Simulation summary

* CdO(001) surface [#225], 9.4 Å thin film: PBE (remark: doubtful) vacuum work function 4.9 eV
* Mo [Im-3m], (111) surface, 5.4 Å film: PBE density of states within about 0.2 eV of the Fermi energy 1.275 states/eV per atom